We ran r2SCAN+rVV10 on Pb2MgCdTe2O12 (P-3) and found that its shear modulus μ is 53 GPa and its E is 138 GPa.
We ran r2SCAN+U on W7PoO24 (P-1) and found that its E_f(V_O) at the surface is -0.17 eV.
We ran r²SCAN on orthorhombic LiPr₂Ni₂ (Immm) and found that its ΔEf is -0.13 eV atom⁻¹.
When ScAlO3 (R-3) is calculated with DFT-LDA, the bulk modulus K is 223 GPa. Experiment gives ScAlO3 (orthorhombic perovskite, Pnma) a bulk modulus of 232 GPa (298 K).
When the (30-32) surface of MnFeSi (P-62m) is calculated with r²SCAN, the WF is 4.32 eV.
We ran r²SCAN on triclinic Sr₈Ca₈Y₇Ru₈O₄₅(BO₃) (P1) and found that its shear modulus μ is 67 GPa and its E is 173 GPa.
We ran BEEF-vdW, on RPBE's structures on the (010) surface plane of orthorhombic ZrGaGe₂ (Cmcm) (slab: large) and found that its E_ads(H) from BEEF-vdW is -0.20 eV, its adsorption energy ΔE_ads of OH calculated with the BEEF-vdW functional is -0.33 eV and its ΔE_H* − ΔE_OH* (BEEF-vdW) is 0.13 eV.
We ran r²SCAN on the (001) surface of LiScZr15O31 (P1) (remark: may be polar) and found that its specific surface energy is 1.32 J/m2.
We ran r²SCAN on Sc2CSe (Fd-3m) and found that its shear modulus μ is 88 GPa and its E is 214 GPa.
We ran r2SCAN+rVV10 on RbMgSiTe3 (C2/m) and found that its shear modulus μ is 15 GPa and its E is 37 GPa.
We ran GGA-PBEsol on the (100) surface plane of orthorhombic Ti₃CuAu₂ (Pmma) and found that its WF is 4.51 eV.
We ran r²SCAN on the (051) surface plane of orthorhombic TiTa₂Co₂CuInSn₂ (Imm2) (non-spin-polarized) (remark: may be polar) and found that its specific surface energy is 2.11 J/m2.
When monoclinic As₄Se₃S₃ (Cm) is calculated with QSGW, the theoretical electronic band gap is 1.47 eV. When As4Se3S3 (amorphous) is measured, the optical gap is 2.0 eV.
We ran r2SCAN+U+rVV10 on Cu8RuV7O32 (Cmm2) and found that its ΔEf is -1.42 eV atom⁻¹.
We ran r2SCAN+D4 on the (0001) surface of AlTiTe3Cl (P-3m1) and found that its WF is 6.55 eV.
When monoclinic AuAlF₈ (P2₁) is calculated with r2SCAN+rVV10, the bulk modulus K is 32 GPa.
We ran r²SCAN on the (100) surface plane of rock salt lanthanum monoxide (Fm-3m) and found that its H adsorption energy (r2SCAN) is -0.41 eV, its ΔE_ads(NH₂) at the r²SCAN level is -1.27 eV and its r²SCAN adsorption energy difference ΔE_H − ΔE_NH₂ is 0.86 eV.
We ran r2SCAN+rVV10 on Co2Sn3Te3 (R32) and found that its theoretical density is 7.86 g/cm³, its formation energy with respect to competing phases is 241 meV/atom, its E_coh per atom is 3.48 eV atom⁻¹ and its Fermi-level density of states is 0.46 per eV per atom. As measured, CoSn1.5Te1.5 (alloy, trigonal, R-3) has a density of 7.5 g/cm³ (calculated from X-ray cell).
We ran r²SCAN on trigonal Y₈Al₃N₆ (P-3m1) and found that its magnetization M is 0.00 Bohr magnetons per atom.
We ran r²SCAN on orthorhombic BaLa₉Ge₂S₈ (Pmma) and found that its ΔEf is -2.17 eV atom⁻¹.
We ran r²SCAN on trigonal Nd₂Ti₃O₉ (P-3c1) and found that its ΔEf is -3.49 eV atom⁻¹.
When cubic CaSnF₆ (Fm-3m) is calculated with r²SCAN, the magnetization M is 0.00 Bohr magnetons per atom.
We ran r²SCAN on orthorhombic V₃NiO (Cmcm) and found that its maximum on-site magnetic moment is 1.21 μ_B, its saturation magnetisation μ_0M_s is 0.00 T, its unsigned degree of spin polarisation at EF is 0.00 % and its energy of the lowest non-ferromagnetic order relative to the ferromagnetic state is -34 meV per magnetic atom.
When monoclinic Mn₃Rh₄Pd₂Ga₂Ge (P2₁/m) is calculated with r²SCAN, the ΔEf is -0.61 eV atom⁻¹.